Calculated properties

H-terminated Si$_{0.5}$Ge$_{0.5}$(100)-(2×1) (one H per dimer atom), Al atom (in C6H18AlN3; bonded to 3 N, and to Ge of the surface) of reacted Al(NMe2)3 (inserted into a surface Ge-Si bond), coverage = 0.82/nm2 by HSE06 ΔSCF on r2SCAN+rVV10 geometries (remark: not checked against measurements; one random arrangement of the alloy; other products may be lower) -> core-level Al 2p3/2 binding-energy shift (relative to Al bonded to 3 N in gaseous Al(NMe2)3) -1.09 eV
interstitial silver impurity in amorphous hydrogenated silicon-rich nitride (SiN:H, 13% H), charge state q = +1, lowest-energy site per supercell, averaged over supercells by r2SCAN (remark: this method missed its lab check; the glass is a bond-switching model) -> d$_{min}$(Ag–X), X = any neighbouring atom 1.90 Å
beta-gallium oxide (C2/m), Re$_\text{Ga}$ defect, charge +1, spin 3/2, on the Ga site with 6 O at a mean 2.00 Å, about Cs symmetry, nucleus: O with 2 Ga at 1.86 to 1.98 Å and 1 Re at 2.00 Å, 2.0 Å from the atom with the most spin, mean of 2 alike by HSE06 -> isotropic ¹⁷O hyperfine constant A$_{iso}$ -1.76 MHz, anisotropic ¹⁷O hyperfine coupling constant b (A∥ = a + 2b) -3.29 MHz, oxygen-17 quadrupole coupling constant (QCC) 5.11 MHz, EFG asymmetry (V$_{xx}$ − V$_{yy}$)/V$_{zz}$ 0.39, net unpaired spin inside the atomic Voronoi polyhedron 0.116 electrons, PAW-sphere s spin population of the atom 0.001 electrons
pristine cobalt (0001) substrate, C atom (in CO; bonded to O, and to Co of the surface; one of 2 alike) of the adsorbed product of the step Co(C5H5)(CO)* → Co(C5H5)* + CO* (earlier: CoCp(CO)2 dissociates at its bond to CO), coverage = 1.19/nm2 by RPBE ΔSCF on r2SCAN+rVV10 geometries (remark: not checked against measurements; the product may have lower forms) -> C 1s binding energy plus the adsorbate-free surface's work function, minus the 1s binding energy of C bonded to O and Co in gas-phase CoCp(CO)2 -2.15 eV
a free-standing (-111) film of 6 cation layers cut from monoclinic (P21/c) ZrO2, bare, doped with 1 Y for Zr and 1 interstitial H per 44 Å² cell, dopants in the second cation layer by r2SCAN on r2SCAN+rVV10 geometries (remark: the same calculation in r2SCAN+rVV10 missed its lab check) -> energy of segregation from the film centre (negative if exothermic) 0.029 eV per Y
tetragonal ditungsten nitride (I4$_{1}$/amd), Ga hopping between interstitial positions by r2SCAN -> Bader charge on Ga in the most stable configuration -0.53 e, magnetic moment of Ga in the lowest-energy state 0 μB, relaxation volume in the lowest-energy state 23.2 Å³, d$_{min}$(Ga-W) in the lowest-energy configuration 2.33 Å, d$_{min}$(Ga-N) in the lowest-energy configuration 2.88 Å
a-Ga-Zn-O (cation ratio Ga:Zn = 2:1), O atom (bonded to 2 Ga and 2 Zn; 3.33 Å from the defect) at interstitial H (charge -1; as a hydroxyl; nearest metals Ga at 2.4 Å, Zn at 2.7 Å, Ga at 2.7 Å, Ga at 3.0 Å and Zn at 3.1 Å) by r2SCAN (remark: such values missed their lab check; a learned potential made the glass; metals trap two of the electrons) -> ¹⁷O quadrupole coupling C_Q (eQV_zz/h) 2.23 MHz, electric-field-gradient (EFG) asymmetry η 0.15
cubic SrTiO$_{3}$ (Pm-3m) containing 2.1×10²¹ cm⁻³ substitutional W on Ti sites (12.5% site fraction), neutral dopants in a periodic supercell, undoped r2SCAN lattice parameters, without SOC by LAK on r2SCAN geometries (remark: not checked against measurements) -> dopant scattering strength for electrons 0.09 eV from the band edge at scattering vector 0.80 Å⁻¹, as rms matrix element times cell volume 86 eV Å³
gaseous AlCl2(NH2), name: amidodichloroaluminium by binary-encounter-Bethe (BEB) theory on G0W0 levels//ωB97X-D3(BJ) (remark: this method missed its lab check) -> peak electron-impact TICS 12.0 Å²
short-circuited capacitor of wurtzite Al$_{0.67}$Sc$_{0.33}$N (0001) between a Pt(111) bottom electrode and a W(110) top electrode, 8 cation planes thick, ordered alloy with zigzag chains of the rarer cation, fcc Pt and bcc W strained to fit the film, abrupt single-domain model, at the bottom electrode by LDA on r2SCAN+rVV10 geometries (remark: the same calculation in r2SCAN+rVV10 missed its lab check; an electrode reconstructed; includes any change in the interface's bonding) -> change in electron Schottky barrier height on polarization reversal (P away from minus toward the electrode) -0.38 eV
cubic cobalt aluminide (Pm$\bar{3}$m), pure shear stress on the (110) plane in the [001] direction by r2SCAN (remark: run without spin, though a magnetic state lies lower at the highest stress) -> Cauchy shear stress at 21% shear strain 24.5 GPa, Cauchy shear stress at 24.5% shear strain 25.7 GPa, Cauchy shear stress at 28% shear strain 26.2 GPa, Cauchy shear stress at 31.5% shear strain 25.8 GPa, Cauchy shear stress at 35% shear strain 24.9 GPa
sapphire (alumina), Zr$_\text{Al}$–Ge$_\text{Al}$, charge -1, spin 1/2, about C3 symmetry, nucleus: Al with 6 O at 1.85 to 1.98 Å, 4.75 Å from the atom with the most spin, mean of 3 alike by DD-PBE0 on HSE06 geometries -> quadrupole coupling constant C$_{Q}$(²⁷Al) 2.34 MHz, net unpaired spin inside the atomic Voronoi polyhedron 0.001 electrons
Sn_Ti defect 0.8 Å beneath the Si/Ti-terminated (210) surface of TiSi, b < c < a setting, Sn moves off the lattice site on relaxation by rev-vdW-DF2 (remark: this method missed its lab check on pure metals) -> ΔE$_{sub}$ for host + α-Sn(s) → Sn-substituted host + Ti(s) 2.16 eV, energy change on moving the impurity to this site from an equivalent site 5.1 Å below the surface -2.40 eV
rhombohedral germanium telluride (R3m), polar rhombohedral structure, in uniaxial strain normal to (0001), lateral lattice held by RPBE (remark: not checked against measurements; the functionals may not fail in the same way) -> ideal strength under uniaxial strain (first maximum of the true stress) 0.88 GPa, nominal tensile strain at the stress maximum 9.0 %
Ge(100)-(2×1), with one SH and one H on each dimer, and every SH on the same side of the row, reaction S-H* + TiCl4 → S-TiCl3* + HCl (first ligand exchange), 1.28 nm² cell by r2SCAN+rVV10 (remark: this method missed its lab check on barriers) -> activation energy from the adsorbed state 0.75 eV, energy of the transition state above the separated reactants 0.27 eV, reverse reaction barrier relative to the adsorbed product state 0.03 eV, overall energy barrier including desorption (largest rise from any state to a later one) 0.75 eV
polar orthorhombic (Pca21) Hf0.5Zr0.5O2 with La on 12.5% of the cation sites and F on 6.25% of the anion sites, stress-free, one quasi-random Hf14Zr14La4O60F4 cell by r2SCAN+rVV10 -> mean Z* of La 4.30 e, mean Z* of Hf 5.18 e, mean Z* of Zr 5.28 e, mean Z* of O -2.62 e, mean Z* of F -1.58 e
the aqueous cleavage of the Si-O bond of Si(OSiH3)(OH)2-OH (a cluster model of SiO2) by water (helped by H3PO4), 3 further explicit waters, etchant at 1 mol/L, associative path by ωB97M-V/SMD//B3LYP-D4 (remark: this method missed its lab check) -> reactant complex (RC) electronic energy relative to infinitely separated reactants -49.2 kJ/mol, electronic energy ΔE of transition state 1 (hydrogen transfer and Si–O bond formation) referenced to the free reactants 5.6 kJ/mol, adduct-intermediate electronic energy measured from the reactants at infinite separation 4.7 kJ/mol, E$_{el}$(TS2, Si–O breaking and 2 H transfers) − E$_{el}$(separated reactants) 9.3 kJ/mol, electronic energy of the post-reactive complex measured from the reactants at infinite separation -44.5 kJ/mol
the gas-phase dissociation TiCl4(thf)⁺ → TiCl3(thf) + Cl⁺, thf: tetrahydrofuran by ωB97M-V//ωB97X-D3(BJ) (remark: not checked against measurements) -> dissociation energy at 0 K 6.35 eV
am-HfO$_{2}$ with a surface F concentration of 6.7 at./nm², C atom (bonded to 3 H and C; 0.5 Å above the adsorbate-free surface's top heavy atom) of intact adsorbed AlEt3, coverage = 0.84/nm2 by PBEsol ΔSCF on r2SCAN+rVV10 geometries (remark: its lab check passed, but had no case like this; one small patch, and a learned potential made the glass; the surface is metastable, as it has a lower form) -> C 1s core-level binding energy (CLBE, from the surface's pre-adsorption vacuum level, aligned to one measured peak) 289.42 eV
Sr/Hf co-doped BaTiO$_{3}$ perovskite (2 Sr replacing Ba and 2 Hf replacing Ti per 8 f.u.), Cm (No. 8), single SQS cell at zero stress, a ≤ b ≤ c in the pseudocubic setting by LDA (remark: not checked against measurements; the cell is polar, so this may be a frozen ferroelectric's response; includes local shifts around the defects) -> ionic polarisation using formal charges 19.2 μC/cm²
the reaction Si3H8* → SiH3SiHSiH3* + H* on Ni/Si-terminated NiSi(111) precovered with 0.6 iPr-dad per nm², 1.54 nm² cell, iPr-dad: 1,4-diisopropyl-1,4-diazabutadiene by harmonic transition-state theory on optB88-vdW//rev-vdW-DF2 (remark: the same calculation in rev-vdW-DF2 missed its lab check on clean surfaces' barriers; an adsorbed state may be short-lived; getting through the layer probably has a higher barrier; no saddle, as the path falls straight to the products) -> log10 of the forward rate constant in s⁻¹ at 200 °C 11.1, log10 of the forward rate constant in s⁻¹ at 300 °C 11.2, log10 of the forward rate constant in s⁻¹ at 400 °C 11.3
breaking of an edge Si-H bond in Si(OH)-H by the NH$_{2}$O⁻ anion in water, on a ten-atom silicon cage with H caps mimicking a (100) face, associative pathway, 3 additional explicit waters, etchant concentration 1 mol/L by PBE0-D3(BJ)/SMD//B3LYP-D4 (remark: this method missed its lab check) -> G(reactant complex) − G(separated reactants) at 25 °C -22.8 kJ/mol, Gibbs free energy difference ΔG at 25 °C of transition state 1 (Si-O formation accompanied by H transfer) with respect to the sum of the isolated reactants 19.6 kJ/mol, Gibbs free energy of the intermediate (adduct) relative to the separated reactants at 25 °C -9.7 kJ/mol, relative Gibbs free energy of transition state 2 at 25 °C (Si–H bond cleavage plus 2 H transfers, separated reactants = 0) 32.7 kJ/mol, ΔG$_{PC}$ relative to isolated reactants (T = 25 °C) -83.8 kJ/mol
cubic platinum dialuminide (Fm$\bar{3}$m), fluorite-type structure, uniaxial strain normal to (110), lateral lattice fixed by r2SCAN (remark: past the first instability in r2SCAN) -> lowest vibrational frequency of a small supercell strained 18% in tension (rigid translations removed, imaginary shown as negative) -1.02 THz
GeO$_{2}$ glass, reaction Ge-O + NH3 → Ge-NH2 + H-O of one molecule with one Ge-O bond, single bond chosen as typical (1.76 Å), attacked Ge with O neighbours at 1.76/1.76/1.76/1.77 Å, leaving O linked to 2 Ge at 126° to the bond by PBE0-D3(BJ) on r2SCAN+rVV10 geometries (remark: barely checked against measurements; a learned potential made the glass; probably about 0.2 eV too low, to judge by coupled cluster on molecules; the highest of 2 saddles; includes a lasting rearrangement of the glass; a higher saddle may lie on the way) -> transition state energy E$_{TS}$ (referenced to the free gas and pristine glass) 1.02 eV